At the r²SCAN+rVV10 level, BiFeO3 (Pcca, no. 54) shows a magnetization M of 0.00 μ_B/atom. Experiment gives BiFeO3 (perovskite) a saturation moment per atom of 0.01 μB (in a saturating field, 5 K, weak ferromagnetism of canted antiferromagnet, epitaxial film, SQUID magnetometry). At the DFT-PBE level, ScHfTaO6 (Cc, no. 9) shows a magnetization M of 0.00 μ_B/atom. According to DFT-r2SCAN, Ga9Pb2Bi9 (R3m, no. 160) has a magnetization M of 0.00 μ_B/atom. According to r²SCAN+rVV10, TlInP2Se6 (R-3, no. 148) has a magnetization M of 0.00 μ_B/atom.